Computed values

* Li2SnS2O (P1): PBEsol effective mass of electrons 0.39 m₀
* calcium tin bromide CaSn2Br6 (C2/m), two-dimensional crystal, layer number N = 1: r²SCAN+rVV10 effective mass of electrons 0.46 m₀
* ordered Zr0.25Ti0.75SiO4 (C2): LAK (remark: doubtful) effective mass of electrons 5.32 m₀
* Cd2HgSSe2 (P3m1): r2SCAN effective mass of electrons 0.05 m₀
* lead mercury selenide PbHg3Se4 (Pmn21): PBEsol (remark: doubtful) effective mass of electrons 0.98 m₀
* ordered Ca2Al0.5Ga1.5O5 (C2): r2SCAN effective mass of electrons 0.39 m₀
* cadmium mercury zinc telluride Cd2HgZn3Te6 (P31m): WC effective mass of electrons 0.05 m₀
* As3BiF4Sr4Zn4 (I4mm): PBEsol effective mass of electrons 0.21 m₀